Simulation summary

Within PBEsol on r2SCAN geometries, one impact of a neutral 35 eV Ar atom on amorphous SiO2 with 1.4 free OH groups per nm² (incident along the normal, aimed at a point 0.1 Å from the highest Si atom, on a line that passes 1.28 Å from O at the top and 1.96 Å from H 0.1 Å above the top, slab at 0 K) (remark: not checked against measurements; a longer run might end differently; one trajectory, not a mean; a learned potential made the glass) is found to have a net energy change of the relaxed slab plus any departed species at rest, relative to the pristine slab and the free projectile of 2.88 eV.
Within r2SCAN+rVV10, the reaction Si-Si + H2O → Si-OH + H-Si of one molecule with one Si-Si bond in glassy SiO_x at x = 1.75 (Si40O70 structural model) (at one 2.29 Å bond picked for a low transition state and as typical, with the attacked Si bonded to 3 O and 1 Si, and the leaving Si to 3 O and 1 Si at angles of 100°, 109° and 120° to the bond) (remark: this method missed its lab check on reaction energies; the glass is a bond-switching model) is found to have a ΔrG at 25 °C and gas partial pressures of 1 bar each of 0.67 eV, a ΔrG at 400 °C and gas partial pressures of 1 bar each of 1.33 eV and a ΔrG at 900 °C and gas partial pressures of 1 bar each of 2.16 eV.
Within r2SCAN ΔSCF on HSE06 geometries, an O atom (bonded to 2 Al at 1.79 to 1.86 Å and 1 Zr at 2.06 Å; 2.9 Å from the defect's centre; 1.0 Å into the amorphous Al2O3 from the interface) at interstitial H (charge +1; at the interface) in a stack of amorphous Al2O3 with an amorphous ZrO2 overlayer (remark: atoms' shifts narrowly missed their lab check; one small model of the interface) is found to have a defect-induced shift in the O 1s binding energy of the same atom of 0.20 eV.
P in place of one Ru atom 4.2 Å below the Al/Ru-terminated RuAl(110) surface was studied in rev-vdW-DF2, where its z(P) − z(top atoms of clean surface) equals -3.82 Å, its off-centre displacement of the phosphorus atom equals 0.53 Å, its distance between P and the closest Al atom equals 2.44 Å, its distance between P and the closest Ru atom equals 2.53 Å, its partial charge on P from Bader analysis equals -1.04 e and its greatest distance moved by a host atom equals 0.38 Å.
Within r2SCAN, an O atom (bonded to 1 Ga and 2 Zn at 1.83 to 1.94 Å) in amorphous InGaZnO_x (In/Ga/Zn molar ratio 1/4/1) (quenched sample no. 1, free of defects) (remark: such values missed their lab check; a learned potential made the glass) is found to have a C_Q (e²qQ/h) of ¹⁷O of 5.53 MHz and an electric field gradient asymmetry parameter of 0.48.
The reaction H(surface) + HI(g) → I(surface) + H2(g) on silicon (111), monolayer hydrogen-terminated (one H per top Si atom), after 7.8 H per nm² are replaced by iodine (surface unit cell of 1.15 nm²) was studied in HSE06//r2SCAN+rVV10 (remark: r2SCAN+rVV10 missed its lab check on metals), where its mean reaction energy between zero coverage and this coverage equals -0.37 eV and its mean energy change of the reaction on going from 5.2 nm⁻² to this coverage equals 0.00 eV.
Within ωB97X-D3(BJ), the transition state of the gas-phase reaction Ru(cyclo[CHCHCHCHN])(EtCp) + Si(OH)(NH2)3 → Ru(cyclo[CHCHCHCHN])(OSi(NH2)3) + EtCpH (singlet path; second reactant: a molecular model of a silanol on nitride; surface modeled: silicon nitride; EtCpH: 1-ethylcyclopentadiene) (remark: another of the model's groups binds in the highest saddle, which may lie too low) is found to have a breaking Ru–C bond length of 2.37 Å, a Ru-C Mayer bond order (breaking bond) of 0.93, a breaking H–O bond length of 1.21 Å, a H-O Mayer bond order (breaking bond) of 0.41, a forming Ru–O bond length of 2.17 Å and a BO_Mayer(Ru–O) of the forming bond of 0.40.
Within RPBE on r2SCAN geometries, substitutional Hf on the Al sublattice at an anti-phase boundary on (111) in cubic ScAl3 [No. 221] (R = 1/2[1-10]) (remark: not checked against measurements) is found to have a segregation energy at the site closest to the fault plane (negative = bound) of -0.322 eV and a segregation energy at the lowest-energy site near the fault (negative = bound) of -1.437 eV.
Within harmonic transition-state theory on optB88-vdW//rev-vdW-DF2, the surface reaction MoO2Br2* + SiI3* ⟶ MoO2Br* + SiBrI3* on the Si-terminated tetragonal MoSi2(112) slab (remark: the same calculation in rev-vdW-DF2 missed its lab check on barriers; the surface itself rearranges; further bonds break past the saddle) is found to have a log10 of the site-normalized backward rate constant in s⁻¹ at unit coverages, 300 °C of 13.1.
Within r2SCAN, an O atom (bonded to 2 In and 2 Zn; 2.67 Å from the defect) at an O vacancy holding one H (charge +1; as H on metal; the missing O was bonded to 2 In and 1 Zn; nearest metals Zn at 1.9 Å, In at 2.1 Å, In at 2.3 Å, Ga at 3.2 Å and Ga at 3.3 Å) in amorphous InGaZnO4 cooled from the melt at 270 K/ps (remark: not checked against measurements; a learned potential made the glass; without the cell's charged background, about 0.2 eV higher per unit of positive charge; with the core hole its sign may differ) is found to have an O 1s BE shift (initial state only) vs. mean O BE of the defect-free film of -0.01 eV and an initial-state O 1s core-level binding energy shift relative to the same atom in the defect-free structure of 0.53 eV.
Within PBEsol, AlN (wurtzite), Ca content 12.5% and Sn content 12.5% of cation sites (zero external stress, random alloy modelled by one Al36Ca6Sn6N48 SQS) is found to have an open-circuit LA velocity along c, vL^D of 8.71 km/s.
Within LDA, anatase TiO2 with 1 Zr for Ti in 8 formula units ((101) film at +2% biaxial strain, space group P1, the ideal anatase cell's axes) (remark: the same calculation in PBEsol on the r2SCAN+rVV10 structure missed its lab check) is found to have an optical relative permittivity parallel to a of 6.71, a bb component of the electronic dielectric tensor of 6.38 and an optical dielectric constant along the c axis of 5.96.